Simulation summary

We ran r2SCAN+rVV10 on the reaction Si-Si + HF → Si-F + H-Si of one molecule with one Si-Si bond in hydrogenated amorphous silicon, with 10% H (modelled as H12Si108) (at one 2.49 Å bond picked for a low transition state, with the attacked Si bonded to 4 Si, and the leaving Si to 4 Si at angles of 82°, 111° and 132° to the bond, in the product) (remark: a learned potential made the glass) and found that its r(Si_attacked···Si_leaving) is 3.81 Å, its distance between the attacked Si and the F of the molecule is 1.65 Å, its F(molecule)–H(transferred) distance is 4.59 Å and its interatomic distance between the departing Si and the migrating H is 1.51 Å.

We ran r2SCAN+rVV10 on the reaction Si-Si + HF → Si-F + H-Si of one molecule with one Si-Si bond in amorphous Si40C44H60 (SiC:H, [H] = 42 at.%) (at one 2.4 Å bond picked for a low transition state, with the attacked Si bonded to 3 C and 1 Si, and the leaving Si to 3 C and 1 Si at angles of 96°, 101° and 118° to the bond, with the molecule beside it, before it reacts) (remark: the glass is a bond-switching model) and found that its r(Si_attacked···Si_leaving) is 2.40 Å, its distance between the attacked Si and the F of the molecule is 4.24 Å, its F(molecule)–H(transferred) distance is 0.95 Å and its interatomic distance between the departing Si and the migrating H is 5.45 Å.